Computed values

When the aqueous conversion of [ZrF3(H2O)5]⁺ (distorted square antiprismatic, singlet) to [ZrF3(H2O)4]⁺ (capped trigonal prismatic, singlet) (balanced by liquid water) is calculated with r²SCAN-D4/SMD//B3LYP-D4 with no outer waters (remark: not checked against measurements), the standard Gibbs free energy change at 25 °C is -7.5 kJ mol⁻¹. When the aqueous conversion of [Fe(HP2O7)(OH)(H2O)3]⁻ (octahedral, sextet, ligand bound by 2 phosphoryl O, protonated at phosphoryl O) to [Fe(H2P2O7)(OH)2(H2O)2]⁻ (octahedral, sextet, ligand bound by 2 phosphoryl O, protonated at phosphoryl O ×2) (balanced by liquid water; ligand, in any protonation state: pyrophosphate) is calculated with r²SCAN-D4/SMD//B3LYP-D4 with no outer waters (remark: not checked against measurements), the standard Gibbs free energy change at 25 °C is 3.4 kJ mol⁻¹. We ran ωB97M-V/SMD//B3LYP-D4 with no outer waters on the aqueous conversion of [Hf(H3SiO4)(OH)4(H2O)]⁻ (octahedral, singlet, ligand bound by 1 O, protonated at O ×3) to [Hf(H3SiO4)(OH)4]⁻ (trigonal bipyramidal, singlet, ligand bound by 1 O, protonated at O ×3) (balanced by liquid water; ligand, in any protonation state: silicate) (remark: not checked against measurements) and found that its standard Gibbs free energy change at 25 °C is 10.9 kJ mol⁻¹. When the aqueous conversion of [Pd(C6H4N3)(H2O)3]⁺ (square planar, singlet, ligand bound by 1 ring N) to [Pd(C6H5N3)(OH)(H2O)2]⁺ (square planar, singlet, ligand bound by 1 ring N, protonated at ring N) (balanced by liquid water; ligand, in any protonation state: benzotriazole) is calculated with ωB97M-V/SMD//B3LYP-D4 with no outer waters (remark: not checked against measurements), the standard Gibbs free energy change at 25 °C is -4.3 kJ mol⁻¹. When the aqueous conversion of [Ru(C6H5O7)(H2O)3] (octahedral, doublet, ligand bound by 1 alcohol O and 2 carboxyl O, protonated at carboxyl O) to [Ru(C6H6O7)(OH)(H2O)3] (octahedral, doublet, ligand bound by 1 alcohol O and 1 carboxyl O, protonated at carboxyl O ×2) (balanced by liquid water; ligand, in any protonation state: citrate) is calculated with PBE0-D3(BJ)/SMD//B3LYP-D4 with no outer waters (remark: not checked against measurements), the standard Gibbs free energy change at 25 °C is 25.9 kJ mol⁻¹. We ran LC-ωPBE-D3(BJ)/SMD//B3LYP-D4 with no outer waters on the aqueous conversion of [Ca(H3SiO4)(H2O)6]⁺ (pentagonal bipyramidal, singlet, ligand bound by 1 O, protonated at O ×3) to [Ca(H3SiO4)(H2O)5]⁺ (octahedral, singlet, ligand bound by 1 O, protonated at O ×3) (balanced by liquid water; ligand, in any protonation state: silicate) (remark: not checked against measurements) and found that its standard Gibbs free energy change at 25 °C is -5.5 kJ mol⁻¹. We ran LC-ωPBE-D3(BJ)/SMD//B3LYP-D4 with no outer waters on the aqueous conversion of [Fe(NH3)3(OH)(H2O)]⁺ (trigonal bipyramidal, quintet) to [Fe(NH3)3(OH)]⁺ (tetrahedral, quintet) (reaction balanced with liquid water) (remark: not checked against measurements) and found that its standard Gibbs free energy change at 25 °C is -5.1 kJ mol⁻¹. We ran LC-ωPBE-D3(BJ)/SMD//B3LYP-D4 with no outer waters on the aqueous conversion of [CdCl2(OH)(H2O)2]⁻ (trigonal bipyramidal, singlet) to [CdCl2(OH)(H2O)]⁻ (tetrahedral, singlet) (balanced by liquid water) (remark: not checked against measurements) and found that its standard Gibbs free energy change at 25 °C is -2.1 kJ mol⁻¹. When the aqueous conversion of [VO2(C2H4NO2)(H2O)] (distorted trigonal bipyramidal, singlet, ligand bound by 1 amine N and 1 carboxyl O) to [VO2(C2H5NO2)(OH)] (tetrahedral, singlet, ligand bound by 1 carboxyl O, protonated at amine N) (balanced by liquid water; ligand, in any protonation state: glycinate) is calculated with PBE0-D3(BJ)/SMD//B3LYP-D4 with no outer waters (remark: not checked against measurements), the standard Gibbs free energy change at 25 °C is -5.9 kJ mol⁻¹. We ran PBE0-D3(BJ)/SMD//B3LYP-D4 with no outer waters on the aqueous conversion of [Co(SO4)(H2O)5]⁺ (octahedral, singlet, ligand bound by 1 sulfuryl O) to [Co(SO4)(H2O)4]⁺ (octahedral, singlet, ligand bound by 2 sulfuryl O) (balanced by liquid water; ligand, in any protonation state: sulfate) (remark: not checked against measurements) and found that its standard Gibbs free energy change at 25 °C is 2.8 kJ mol⁻¹. When the aqueous conversion of [Cu(C3H6NO2)(H2O)] (T-shaped, singlet, ligand bound by 1 amine N and 1 carboxyl O) to [Cu(C3H6NO2)(H2O)3] (tetrahedral, singlet, ligand bound by 1 amine N) (balanced by liquid water; ligand, in any protonation state: β-alaninate) is calculated with ωB97M-V/SMD//B3LYP-D4 with no outer waters (remark: not checked against measurements), the standard Gibbs free energy change at 25 °C is 19.5 kJ mol⁻¹. We ran ωB97M-V/SMD//B3LYP-D4 with 12 explicit outer waters and a learned potential's vibrations on the aqueous conversion of [Ca(C2H4NO2)(H2O)5]⁺ (pentagonal bipyramidal, singlet, ligand bound by 2 carboxyl O) to [Ca(C2H4NO2)(H2O)6]⁺ (capped trigonal prismatic, singlet, ligand bound by 1 carboxyl O) (balanced by liquid water; ligand, in any protonation state: glycinate) (remark: not checked against measurements; unsure by about 10 kJ/mol) and found that its standard Gibbs free energy change at 25 °C is 7.0 kJ mol⁻¹. When the aqueous conversion of [Pb(C2H3N3)(H2O)5]²⁺ (distorted pentagonal pyramidal, singlet, ligand bound by 1 ring N, protonated at ring N) to [Pb(C2H3N3)(H2O)4]²⁺ (square pyramidal, singlet, ligand bound by 1 ring N, protonated at ring N) (balanced by liquid water; ligand, in any protonation state: 1,2,4-triazole) is calculated with PBE0-D3(BJ)/SMD//B3LYP-D4 with no outer waters (remark: not checked against measurements), the standard Gibbs free energy change at 25 °C is -8.9 kJ mol⁻¹. We ran ωB97M-V/SMD//B3LYP-D4 with 12 explicit outer waters and a learned potential's vibrations on the aqueous conversion of [Fe(H2P2O7)(H2O)4]⁺ (octahedral, sextet, ligand bound by 2 phosphoryl O, protonated at phosphoryl O ×2) to [Fe(H2P2O7)(H2O)5]⁺ (octahedral, sextet, ligand bound by 1 phosphoryl O, protonated at phosphoryl O ×2) (balanced by liquid water; ligand, in any protonation state: pyrophosphate) (remark: not checked against measurements; unsure by about 10 kJ/mol) and found that its standard Gibbs free energy change at 25 °C is 1.0 kJ mol⁻¹. When the aqueous conversion of [ZnF3(H2O)2]⁻ (trigonal bipyramidal, singlet) to [ZnF3(H2O)]⁻ (tetrahedral, singlet) (balanced by liquid water) is calculated with ωB97M-V/SMD//B3LYP-D4 with no outer waters (remark: not checked against measurements), the standard Gibbs free energy change at 25 °C is -10.2 kJ mol⁻¹. We ran ωB97M-V/SMD//B3LYP-D4 with no outer waters on the aqueous conversion of [Pb(NO3)(H2O)4]⁺ (roughly square pyramidal, singlet, ligand bound by 1 O) to [Pb(NO3)(H2O)4]⁺ (pentagonal pyramidal, singlet, ligand bound by 2 O) (ligand, in any protonation state: nitrate) (remark: not checked against measurements) and found that its standard Gibbs free energy change at 25 °C is -9.8 kJ mol⁻¹. When the aqueous conversion of [Zn(NO3)2(H2O)4] (octahedral, singlet, ligand bound by 2 O) to [Zn(NO3)2(H2O)3] (octahedral, singlet, ligand bound by 3 O) (balanced by liquid water; ligand, in any protonation state: nitrate) is calculated with LC-ωPBE-D3(BJ)/SMD//B3LYP-D4 with no outer waters (remark: not checked against measurements), the standard Gibbs free energy change at 25 °C is -3.4 kJ mol⁻¹. We ran LC-ωPBE-D3(BJ)/SMD//B3LYP-D4 with no outer waters on the aqueous conversion of [MoO3(H3SiO4)]⁻ (tetrahedral, singlet, ligand bound by 1 O, protonated at O ×3) to [MoO3(H3SiO4)(H2O)]⁻ (trigonal bipyramidal, singlet, ligand bound by 1 O, protonated at O ×3) (balanced by liquid water; ligand, in any protonation state: silicate) (remark: not checked against measurements) and found that its standard Gibbs free energy change at 25 °C is 25.1 kJ mol⁻¹. We ran LC-ωPBE-D3(BJ)/SMD//B3LYP-D4 with no outer waters on the aqueous conversion of [Hf(C6H4O2)(OH)4]²⁻ (octahedral, singlet, ligand bound by 2 phenolic O) to [Hf(C6H4O2)(OH)4(H2O)]²⁻ (pentagonal bipyramidal, singlet, ligand bound by 2 phenolic O) (balanced by liquid water; ligand, in any protonation state: catecholate) (remark: not checked against measurements) and found that its standard Gibbs free energy change at 25 °C is 36.9 kJ mol⁻¹. We ran r²SCAN-D4/SMD//B3LYP-D4 with no outer waters on the aqueous conversion of [Y(HO2)3(H2O)3] (roughly capped square antiprismatic, singlet, ligand bound by 3 O and 3 OH, protonated at coordinated O ×3) to [Y(HO2)3(H2O)3] (dodecahedral, singlet, ligand bound by 3 O and 2 OH, protonated at O and coordinated O ×2) (ligand, in any protonation state: peroxide) (remark: not checked against measurements) and found that its standard Gibbs free energy change at 25 °C is 15.1 kJ mol⁻¹. We ran r²SCAN-D4/SMD//B3LYP-D4 with no outer waters on the aqueous conversion of [RuF(OH)2(H2O)3]⁺ (octahedral, triplet) to [RuOF(H2O)4]⁺ (octahedral, triplet) (reaction balanced with liquid water) (remark: not checked against measurements) and found that its standard Gibbs free energy change at 25 °C is 11.9 kJ mol⁻¹. When the aqueous conversion of [In(NH3)3(OH)(H2O)2]²⁺ (octahedral, singlet) to [In(NH3)3(OH)(H2O)]²⁺ (trigonal bipyramidal, singlet) (reaction balanced with liquid water) is calculated with LC-ωPBE-D3(BJ)/SMD//B3LYP-D4 with no outer waters (remark: not checked against measurements), the standard Gibbs free energy change at 25 °C is 7.3 kJ mol⁻¹. We ran ωB97M-V/SMD//B3LYP-D4 with no outer waters on the aqueous conversion of [Y(HO2)(H2O)6]²⁺ (distorted dodecahedral, singlet, ligand bound by 1 O and 1 OH, protonated at coordinated O) to [Y(HO2)(H2O)8]²⁺ (capped square antiprismatic, singlet, ligand bound by 1 O, protonated at O) (balanced by liquid water; ligand, in any protonation state: peroxide) (remark: not checked against measurements) and found that its standard Gibbs free energy change at 25 °C is 36.6 kJ mol⁻¹. We ran LC-ωPBE-D3(BJ)/SMD//B3LYP-D4 with no outer waters on the aqueous conversion of [Sr(C5H7O2)(H2O)6]⁺ (dodecahedral, singlet, ligand bound by 2 carbonyl O) to [Sr(C5H7O2)(H2O)5]⁺ (pentagonal bipyramidal, singlet, ligand bound by 2 carbonyl O) (balanced by liquid water; ligand, in any protonation state: acetylacetonate) (remark: not checked against measurements) and found that its standard Gibbs free energy change at 25 °C is 1.1 kJ mol⁻¹.